Formula & Space group & System & Functional & Remark & Result \\
\hline
TiNi$_4$Al$_5$ & P4/mmm & - & PBEsol & - & density of states within about 0.2 eV of the Fermi energy 0.503 states/eV per atom; modulus of rigidity (Hill average) 80.36 GPa; VRH-averaged elastic modulus E 206.0 GPa; elastic modulus C$_{11}$ 216.2 GPa; elastic modulus C$_{12}$ 128.1 GPa; elastic modulus C$_{13}$ 128.6 GPa \\
Si$_7$C & P$\bar{4}$m2 & - & optB88-vdW & - & density of states within about 0.2 eV of the Fermi energy 0.027 states/eV per atom \\
WV$_2$Ru$_5$ & Fmm2 & - & LDA & - & density of states within about 0.2 eV of the Fermi energy 0.984 states/eV per atom \\
rhombohedral Sb & R-3m & - & vdW-DF3-opt2 & doubtful: the k-mesh, or the interpolation on it, may be too coarse & density of states within about 0.2 eV of the Fermi energy 0.061 states/eV per atom \\
Y$_4$Au$_3$Li & P4/mmm & - & PBEsol+SOC & - & density of states within about 0.2 eV of the Fermi energy 0.673 states/eV per atom \\
V$_6$WSn & Pm$\bar{3}$ & fixed V$_6$WGe cell & r2SCAN & - & density of states within about 0.2 eV of the Fermi energy 0.729 states/eV per atom \\
W$_2$Re & Cmmm & - & rVV10 & - & density of states within about 0.2 eV of the Fermi energy 0.712 states/eV per atom \\
SrCaCd$_2$ & Fm$\bar{3}$m & - & r²SCAN+SOC & - & density of states within about 0.2 eV of the Fermi energy 0.659 states/eV per atom; Fermi-surface average of v$_F$ 6.502 10⁵ m/s \\
ScPt$_2$Zn & I4/mmm & [100] axis strained uniaxially by -0.75% & r2SCAN & - & density of states within about 0.2 eV of the Fermi energy 0.274 states/eV per atom; Fermi-surface average of v$_F$ 7.854 10⁵ m/s; E$_{strain}$ 0.404 meV atom⁻¹; σ (uniaxial, tension positive) -1.014 GPa \\
copper disulfide (CuS$_2$) & Pnnm & - & PBEsol & - & density of states within about 0.2 eV of the Fermi energy 0.417 states/eV per atom; directionally averaged bare plasma frequency 5.045 eV; direction-averaged ρλ 11.98 10⁻¹⁶ Ω m² \\
Ti5Cr & P-1 & - & PBEsol & - & density of states within about 0.2 eV of the Fermi energy 1.256 states/eV per atom; modulus of rigidity (Hill average) 41.93 GPa; VRH-averaged elastic modulus E 113.1 GPa; VRH Poisson's ratio 0.348; isotropic aggregate V$_P$ 5.909 km/s; transverse elastic wave velocity in the polycrystal 2.850 km/s \\
ScTa$_3$Ag$_4$ & I4mm & - & r²SCAN+SOC & - & density of states within about 0.2 eV of the Fermi energy 0.581 states/eV per atom \\
YPdAg4 & F-43m & on the lattice of CaPdAg4 & optB86b-vdW & - & density of states within about 0.2 eV of the Fermi energy 0.645 states/eV per atom \\
Pd$_5$GeP & P4/mmm & - & r²SCAN+rVV10+SOC & - & density of states within about 0.2 eV of the Fermi energy 0.426 states/eV per atom \\
LaAg$_3$Si & I4mm & - & rev-vdW-DF2 & - & density of states within about 0.2 eV of the Fermi energy 0.592 states/eV per atom \\
Zr$_2$CoGe & P2$_1$/m & - & r²SCAN+rVV10 & - & density of states within about 0.2 eV of the Fermi energy 0.896 states/eV per atom \\